Simulation summary

N on Si's site next to Sn on Si's site in diamond cubic Si (space group Fd-3m) (charge 0, spin 1/2, about C3v symmetry, nucleus: Si with 3 Si at 2.33 to 2.34 Å and 1 Sn at 2.54 Å, 2.54 Å from the atom with the most spin, mean of 3 alike) was studied in r²SCAN on HSE06 geometries (remark: the isotropic part lacks core polarization), where its isotropic ²⁹Si hyperfine coupling a equals -3.80 MHz and its axial ²⁹Si hyperfine coupling b (A∥ = a + 2b) equals -2.94 MHz.